DFT results

Within PBEsol+DMFT, CuAl2-type dichromium boride is found to have a largest persistent d-electron local moment in the paramagnet of 0.197 Bohr magnetons, a highest instantaneous on-site magnetic moment of the d electrons of 1.913 Bohr magnetons and a mass enhancement factor of 1.249.
CoPt [P3̄m1] (-0.5% biaxial strain in the (0001) plane) was studied in PBEsol+DMFT, where its largest persistent d-electron local moment in the paramagnet equals 1.218 Bohr magnetons, its highest instantaneous on-site magnetic moment of the d electrons equals 1.774 Bohr magnetons and its mass enhancement factor equals 2.608.
Within PBEsol+DMFT, Fe₃CoPdCu [P3m1] is found to have a largest persistent d-electron local moment in the paramagnet of 2.346 Bohr magnetons and a highest instantaneous on-site magnetic moment of the d electrons of 2.625 Bohr magnetons.
Within PBEsol+DMFT, CaNi2Ga [P63/mmc] is found to have a largest persistent d-electron local moment in the paramagnet of 0.055 Bohr magnetons, a highest instantaneous on-site magnetic moment of the d electrons of 0.949 Bohr magnetons and a mass enhancement factor of 1.259.
Within PBEsol+DMFT, NiAs-type niobium monosulfide is found to have a largest persistent d-electron local moment in the paramagnet of 0.119 Bohr magnetons, a highest instantaneous on-site magnetic moment of the d electrons of 1.693 Bohr magnetons and a mass enhancement factor of 1.126.
CaPdPtGe₂ [I4̄m2] was studied in PBEsol+DMFT, where its largest persistent d-electron local moment in the paramagnet equals 0.014 Bohr magnetons, its highest instantaneous on-site magnetic moment of the d electrons equals 0.701 Bohr magnetons and its mass enhancement factor equals 1.006.
Within PBEsol+DMFT, WC-type NbN [P-6m2] is found to have a largest persistent d-electron local moment in the paramagnet of 0.031 Bohr magnetons and a highest instantaneous on-site magnetic moment of the d electrons of 1.567 Bohr magnetons.
Within PBEsol+DMFT, Co₂NiAl [Fm3̄m] is found to have a largest persistent d-electron local moment in the paramagnet of 0.552 Bohr magnetons, a highest instantaneous on-site magnetic moment of the d electrons of 1.465 Bohr magnetons and a mass enhancement factor of 1.979.
Ba₂NiF₆ [P3̄m1] was studied in PBEsol+DMFT, where its largest persistent d-electron local moment in the paramagnet equals 1.929 Bohr magnetons and its highest instantaneous on-site magnetic moment of the d electrons equals 1.947 Bohr magnetons.
Within PBEsol+DMFT, CoCu₄Ag₄ [I4/mmm] (remark: not the ground state) is found to have a largest persistent d-electron local moment in the paramagnet of 1.792 Bohr magnetons and a highest instantaneous on-site magnetic moment of the d electrons of 1.913 Bohr magnetons.
Within PBEsol+DMFT, Cd₂WNbN₄ [P6̄m2] (at 10 GPa) is found to have a largest persistent d-electron local moment in the paramagnet of 0.251 Bohr magnetons, a highest instantaneous on-site magnetic moment of the d electrons of 1.571 Bohr magnetons and a mass enhancement factor of 1.177.
Within PBEsol+DMFT, Ti₃SiO [Cmcm] is found to have a largest persistent d-electron local moment in the paramagnet of 0.110 Bohr magnetons, a highest instantaneous on-site magnetic moment of the d electrons of 1.613 Bohr magnetons and a mass enhancement factor of 1.206.
Within PBEsol+DMFT, Ti3NiS6 [R-3] (+1.6% biaxial strain in the (0001) plane) is found to have a largest persistent d-electron local moment in the paramagnet of 0.321 Bohr magnetons, a highest instantaneous on-site magnetic moment of the d electrons of 1.499 Bohr magnetons and a mass enhancement factor of 1.479.
BaOsFeO₆ [P3̄1m] was studied in PBEsol+DMFT, where its largest persistent d-electron local moment in the paramagnet equals 2.961 Bohr magnetons and its highest instantaneous on-site magnetic moment of the d electrons equals 3.213 Bohr magnetons.
Within PBEsol+DMFT, Fe₃CoAl₄ [P4/mmm] (at 2 GPa) is found to have a largest persistent d-electron local moment in the paramagnet of 0.586 Bohr magnetons, a highest instantaneous on-site magnetic moment of the d electrons of 1.718 Bohr magnetons and a mass enhancement factor of 1.664.
Within PBEsol+DMFT, Zr2PdMn3Al2 [P3m1] (+0.8% biaxial strain in the (10-10) plane) is found to have a largest persistent d-electron local moment in the paramagnet of 2.852 Bohr magnetons and a highest instantaneous on-site magnetic moment of the d electrons of 3.175 Bohr magnetons.
Within PBEsol+DMFT, CaMn₂O₅ [Pmmn] (+3% uniaxial strain along [001], other dimensions held) is found to have a largest persistent d-electron local moment in the paramagnet of 2.892 Bohr magnetons and a highest instantaneous on-site magnetic moment of the d electrons of 3.103 Bohr magnetons.
Within PBEsol+DMFT, Sc₂Ni₉Ga [P4/mmm] is found to have a largest persistent d-electron local moment in the paramagnet of 0.200 Bohr magnetons, a highest instantaneous on-site magnetic moment of the d electrons of 1.014 Bohr magnetons and a mass enhancement factor of 1.522.
Within PBEsol+DMFT, FeRh3Al2 [P4/mmm] (-2.4% biaxial strain in the (001) plane) is found to have a largest persistent d-electron local moment in the paramagnet of 2.876 Bohr magnetons and a highest instantaneous on-site magnetic moment of the d electrons of 3.024 Bohr magnetons.
Within PBEsol+DMFT, H4MnSb3NS6 [R3] (on the lattice of H4MnAs3NS6) is found to have a largest persistent d-electron local moment in the paramagnet of 4.798 Bohr magnetons and a highest instantaneous on-site magnetic moment of the d electrons of 4.820 Bohr magnetons.
Mn2CrGeS6 [R3] (+4.5% uniaxial strain along [0001], other dimensions held) was studied in PBEsol+DMFT, where its largest persistent d-electron local moment in the paramagnet equals 2.919 Bohr magnetons and its highest instantaneous on-site magnetic moment of the d electrons equals 3.239 Bohr magnetons.
Within PBEsol+DMFT, Nb2AlMo [Fm-3m] is found to have a largest persistent d-electron local moment in the paramagnet of 0.172 Bohr magnetons, a highest instantaneous on-site magnetic moment of the d electrons of 1.751 Bohr magnetons and a mass enhancement factor of 1.123.
MnAu5 [Pmmn] (-2.4% biaxial strain in the (100) plane) was studied in PBEsol+DMFT, where its largest persistent d-electron local moment in the paramagnet equals 3.901 Bohr magnetons and its highest instantaneous on-site magnetic moment of the d electrons equals 3.981 Bohr magnetons.
Within PBEsol+DMFT, Co₃RuPtNi₃ [Fmmm] is found to have a largest persistent d-electron local moment in the paramagnet of 1.034 Bohr magnetons, a highest instantaneous on-site magnetic moment of the d electrons of 1.716 Bohr magnetons and a mass enhancement factor of 2.367.